Compound & Space group & Functional & Calculated max. energy gap near E_F [eV] & Calculated energy separation between the highest filled and lowest empty states [eV] & measured \\
\hline
wurtzite cadmium selenide & P6₃mc & HSE06 & 1.553 & 1.553 & band gap 1.75 eV (hexagonal) \\